Crystal, Symmetry, Case, Theory, Remark, Electron effective mass m* [m₀]
C₁₄F₈S₂, "P2₁/c, no. 14", -, rVV10, -, 3.84
GeO₂, "Pbca, no. 61", -, vdW-DF3-opt1, -, 0.22
C₂₄H₁₆S₂, "P2₁/c, no. 14", pressure: 0.5 GPa, LDA, -, 2.05
CSe₂, "P4₂/mnm, no. 136", -, rVV10, doubtful, 0.82
AgSc₅S₈, "F-43m, no. 216", -, r2SCAN, -, 0.66
CISb, "Pmmn, no. 59", -, HSE06+D3, -, 0.75
SnGe3Se2Te2, R3m, -1.5% uniaxial strain along [1-100], rev-vdW-DF2, doubtful: the gap is so narrow that the bands may be inverted, 0.32
C₂₆H₂₆S₂, "P-1, no. 2", pressure: 4 GPa, mTASK, -, 2.66
hexagonal TiZnO₃, -, +1% [0001] uniaxial strain, LDA, -, 2.84
AuLaCaSSe₂, "Cmcm, no. 63", pressure: 6 GPa, r2SCAN, doubtful, 0.31
GaCa₂AgTe₄, "I-42m, no. 121", -, N12, -, 0.20
C5H7Br2N5, Pnma, -, r2SCAN+D3(BJ)+SOC, -, 2.43
CaGdPTe, R3m, -, HSE06, -, 0.31
Al₆GaInSb₈, "Cm, no. 8", -, optPBE-vdW, -, 0.09
orthorhombic PbCl₂, -, shear strain of +1.5% between the [010] and [100] directions, PBEsol, doubtful, 0.58
SrZnO2, R-3m, -1% biaxial strain in the (10-10) plane, PBEsol, -, 0.52
HgMg₃Se₄, "Pmm2, no. 25", using the Cd₃HgSe₄ cell parameters, r2SCAN, -, 0.18
Sc₄AsP₃S₈Se₈, "C2, no. 5", -, HSE06, -, 1.11
C₄H₁₆Cl₆N₂Pt, "Immm, no. 71", -0.8% [100] uniaxial strain, WC, doubtful, 2.59
NaLiNb2S4, P-3m1, -, r2SCAN+D3(BJ), -, 0.59
TiCu₂Rb₂S₄, "P4₂/mcm, no. 132", -, PBEsol, -, 0.81
AlCl₃, "P2₁/c, no. 14", pressure: 8 GPa, GLLB-SC, -, 0.80
C₃H₉ClSn, "P2₁/m, no. 11", -, TM, -, 0.57
BiScSe₃, "P-1, no. 2", -, PBEsol, -, 0.92